Within a calculation of effective masses (r²SCAN on HSE06's structure, without spin-orbit coupling), tetragonal Ga1 In1 Na2 O4 (space group I-4) is found to have a minimum eigenvalue of the hole effective-mass tensor of 1.54 m₀, a hole effective mass in the heaviest direction of 3.13 m₀, an energy separation between the highest and second-highest valence bands at the VBM k-point of 0.17 eV, a closest approach in energy of the next band to the lowest conduction band in the vicinity of the CBM of 4.58 eV and a minimum energy spacing between the highest and second-highest valence bands near the band edge of 0.09 eV.

Within a calculation of effective masses (r²SCAN on HSE06's structure, without spin-orbit coupling), tetragonal Mg2 N1 P1 Zn1 (space group P4/mmm) is found to have a minimum eigenvalue of the hole effective-mass tensor of 0.30 m₀, a hole effective mass in the heaviest direction of 0.62 m₀, an energy separation between the highest and second-highest valence bands at the VBM k-point of 1.80 eV, a closest approach in energy of the next band to the lowest conduction band in the vicinity of the CBM of 3.19 eV, a minimum energy spacing between the highest and second-highest valence bands near the band edge of 0.11 eV and an energy separation between the CBM and the opposite-spin conduction band edge of 0.00 eV.